[optB88-vdW//rev-vdW-DF2] the reaction MoO2Cl2* → MoOCl2* + O* on Mo(321) precovered with 10.8 H per nm², 1.11 nm² cell (remark: the same calculation in rev-vdW-DF2 missed its lab check on clean surfaces' barriers; the layer rearranges into a higher form than its reference, and a lower one may exist): apparent activation energy relative to the gas-phase reactant = -3.83 eV, transition-state energy relative to that on the clean surface, both referenced to the gas phase = 1.97 eV
[RPBE//rev-vdW-DF2] BHF2(a) → BHF(a) + F(a) on the Rh(111) facet (remark: only an estimate, as no saddle converged; a reactant or product has no intact minimum): apparent activation energy relative to the gas-phase reactant = 0.73 eV
[rev-vdW-DF2] elementary step SiH3Br* + * → SiH2Br* + H* on C54-TiSi2(111) with Si termination (remark: this method missed its lab check; the saddle is mainly another motion than the bond's breaking): apparent activation energy relative to the gas-phase reactant = -0.29 eV
[RPBE//rev-vdW-DF2] SiBr3I(ads) → SiBr2I(ads) + Br(ads) on Si-terminated NbSi2(10-12) (remark: only an estimate, as no saddle converged): apparent activation energy relative to the gas-phase reactant = 0.81 eV
[optB88-vdW//rev-vdW-DF2] the reaction Ru(EtCp)(dmpd)* → Ru(cyclo[C(CHCH3)CHCHCHCH])(dmpd)* + H* on Ru(0001), dmpd: 2,4-dimethylpentadienyl (remark: the same calculation in rev-vdW-DF2 missed its lab check): apparent activation energy relative to the gas-phase reactant = -1.06 eV
[r²SCAN+rVV10//rev-vdW-DF2] MoO2Cl2(ads) → MoO2Cl(ads) + Cl(ads) on MoSi2(112) (tetragonal, Si termination, H precoverage 7.3 nm⁻²), supercell area of 1.24 nm² (remark: the same calculation in rev-vdW-DF2 missed its lab check on clean surfaces' barriers; the surface itself rearranges; the layer rearranges into a higher form than its reference, and a lower one may exist): apparent activation energy relative to the gas-phase reactant = -3.24 eV, transition-state energy relative to that on the clean surface, both referenced to the gas phase = 0.03 eV
[r²SCAN+rVV10//rev-vdW-DF2] N2(ads) → 2 N(ads) on Ir(111) covered with 3.9 NH nm⁻², supercell area of 1.03 nm² (remark: the same calculation in rev-vdW-DF2 missed its lab check on clean surfaces' barriers; the barrier may be far too high, as the path may not begin at the reactant's lowest pose; counts from the reactant's rearranged layer; the top may be too high, as its layer is in a higher form than the reactant's; the search may have missed a lower arrangement of the layer): apparent activation energy relative to the gas-phase reactant = 2.32 eV, transition-state energy relative to that on the clean surface, both referenced to the gas phase = 0.52 eV
[rev-vdW-DF2] reaction Cu(hfac)2* → Cu(CF3C(O)CC(CF3)O)(hfac)* + H* on Al-terminated θ-CuAl2(001) precovered with 0.5 hfac per nm², 1.83 nm² cell, hfac: hexafluoroacetylacetonate (remark: this method missed its lab check on clean surfaces' barriers; the surface itself rearranges): apparent activation energy relative to the gas-phase reactant = -3.34 eV, transition-state energy relative to that on the clean surface, both referenced to the gas phase = 0.58 eV